Computed values

We ran r2SCAN on an H atom (of a hydroxyl; nearest O at 1.001 and 1.71 Å; its O has Zn at 2.00 Å (which has 5 O), Zn at 2.05 Å (4 O), In at 2.21 Å (5 O)) at interstitial H (charge +1; as a hydroxyl; nearest metals Zn at 2.4 Å, Zn at 2.4 Å, In at 2.5 Å, Ga at 2.6 Å and Ga at 2.9 Å) in amorphous InGaZnO4 (cooled at 3 K/ps) (remark: such values missed their lab check, which had only other elements; a learned potential made the glass; includes a lasting rearrangement of the glass) and found that its NQCC C_Q for ²H is 0.189 MHz and its asymmetry η_Q of the quadrupole coupling tensor is 0.08.
When an H atom (neighbours In at 1.75 Å (which has 3 O); nearest O at 2.75 and 2.99 Å) at interstitial H (charge -1; as H on metal; nearest metals In at 1.7 Å, In at 3.1 Å, In at 3.2 Å, Ga at 3.4 Å and Ga at 3.5 Å) in amorphous phase of In-Ga-Zn-O with 2:2:1 cation stoichiometry is calculated with LAK on r2SCAN geometries (remark: such values missed their lab check, which had only other elements; a learned potential made the glass; usually not the lowest form at this charge; includes a lasting rearrangement of the glass), the NQCC C_Q for ²H is 0.058 MHz and the asymmetry η_Q of the quadrupole coupling tensor is 0.09.
When an H atom (neighbours Ga at 1.54 Å (which has 3 O); nearest O at 2.46 and 2.63 Å) at interstitial H (charge -1; as H on metal; nearest metals Ga at 1.5 Å, Ga at 3.0 Å, In at 3.0 Å, Ga at 3.1 Å and Ga at 3.2 Å) in non-crystalline In-Ga oxide of metal composition In:Ga = 3:1 is calculated with HSE06 on r2SCAN geometries (remark: such values missed their lab check, which had only other elements; a learned potential made the glass; usually not the lowest form at this charge), the NQCC C_Q for ²H is 0.084 MHz and the asymmetry η_Q of the quadrupole coupling tensor is 0.03.
We ran HSE06 on r2SCAN geometries on an H atom (neighbours In at 1.95 Å (which has 5 O), In at 2.14 Å (4 O), In at 2.30 Å (6 O); nearest O at 2.41 and 2.57 Å) at an O vacancy holding two H (charge 0; as two H on metals; the missing O was bonded to 4 In; nearest metals In at 2.1 Å, In at 2.2 Å, In at 2.6 Å, In at 2.6 Å and In at 3.5 Å) in non-crystalline In-Ga oxide of metal composition In:Ga = 2:1 (remark: such values missed their lab check, which had only other elements; a learned potential made the glass; the sign means little, as η is near 1) and found that its NQCC C_Q for ²H is 0.031 MHz and its asymmetry η_Q of the quadrupole coupling tensor is 0.95.